| formula | space group | case | theory | mean distance to the nearest neighbour [Å] | mean distance from the S site to its 4 nearest neighbours [Å] |
|---|---|---|---|---|---|
| MoPdS4 | P21/c, monoclinic | using the MoPdSe4 cell parameters | r²SCAN | 2.343 | 2.567 |